crystal; case; theory; remark; removal energy (at the easiest site found, with any ligands taken from the surface) [eV]
Ge(100)-(2×1) whose dimer atoms each bear one H, after 0.8 O per nm² have adsorbed; removal of one surface atom as GeO(g), 1.28 nm² slab cell; rev-vdW-DF2//r2SCAN+rVV10; "not checked against measurements; an upper bound"; 2.93